compound, symmetry, method, result
TlCu7S4, P4/n, DFT (r2SCAN), centre of gravity of the occupied S 3p states with respect to the top of the valence band -4.48 eV
CrIn2LiCl6, #225, r2SCAN+U, centre of gravity of the occupied Cl 3p states with respect to the top of the valence band -2.50 eV
AlCdCuS3, #8, DFT (r2SCAN), centre of gravity of the occupied S 3p states with respect to the top of the valence band -4.11 eV
CdTbCsSe3, #63, r2SCAN+rVV10, centre of gravity of the occupied Se 4p states with respect to the top of the valence band -1.63 eV
TlRbIBr, #123, r2SCAN+rVV10, centre of gravity of the occupied I 5p states with respect to the top of the valence band -1.41 eV; occupation n_4p per Br atom 5.5; centre of gravity of the occupied Br 4p states with respect to the top of the valence band -1.54 eV
SrTlSeCl, #160, r2SCAN+rVV10, centre of gravity of the occupied Cl 3p states with respect to the top of the valence band -3.30 eV
VFeTlSe3, #11, DFT (r2SCAN), centre of gravity of the occupied V 3d states with respect to the top of the valence band -1.61 eV; occupation n_4p per Se atom 4.6; centre of gravity of the occupied Se 4p states with respect to the top of the valence band -3.15 eV
K3WBr2Cl6, C2/m, r2SCAN+U+rVV10, centre of gravity of the occupied Cl 3p states with respect to the top of the valence band -2.93 eV
HfCdCs2Te4, #70, r2SCAN+rVV10, centre of gravity of the occupied Te 5s states with respect to the top of the valence band -10.13 eV; occupation n_5p per Te atom 4.8; centre of gravity of the occupied Te 5p states with respect to the top of the valence band -1.44 eV
CsLaSnBr6, P312, r2SCAN+rVV10, centre of gravity of the occupied Sn 5s states with respect to the top of the valence band -4.63 eV; occupation n_5p per Sn atom 1.4; occupation n_4p per Br atom 5.4; centre of gravity of the occupied Br 4p states with respect to the top of the valence band -1.99 eV
HgTlCsBr4, #11, r2SCAN+rVV10, centre of gravity of the occupied Hg 5d states with respect to the top of the valence band -5.75 eV; occupation n_4p per Br atom 5.5; centre of gravity of the occupied Br 4p states with respect to the top of the valence band -1.28 eV
RhAsS4, #12, r2SCAN+rVV10, centre of gravity of the occupied S 3p states with respect to the top of the valence band -2.99 eV
BaPbSn2Te4, P2/m, r2SCAN+rVV10, centre of gravity of the occupied Sn 5s states with respect to the top of the valence band -5.72 eV; occupation n_5p per Sn atom 1.9; occupation n_5s per Te atom 1.8; centre of gravity of the occupied Te 5s states with respect to the top of the valence band -10.74 eV; occupation n_5p per Te atom 4.6; centre of gravity of the occupied Te 5p states with respect to the top of the valence band -2.09 eV
HfCuKTe2S, #63, r2SCAN+rVV10, centre of gravity of the occupied Te 5s states with respect to the top of the valence band -11.46 eV; occupation n_5p per Te atom 4.7; centre of gravity of the occupied Te 5p states with respect to the top of the valence band -2.93 eV; occupation n_3p per S atom 4.9; centre of gravity of the occupied S 3p states with respect to the top of the valence band -4.14 eV
TlV2S4, Imm2, DFT (r2SCAN), centre of gravity of the occupied S 3p states with respect to the top of the valence band -3.57 eV
CuLuBaTe2Se, #63, r2SCAN+rVV10, centre of gravity of the occupied Cu 3d states with respect to the top of the valence band -2.11 eV; occupation n_5s per Te atom 1.8; centre of gravity of the occupied Te 5s states with respect to the top of the valence band -10.95 eV; occupation n_5p per Te atom 4.9; centre of gravity of the occupied Te 5p states with respect to the top of the valence band -2.52 eV; occupation n_4p per Se atom 5.0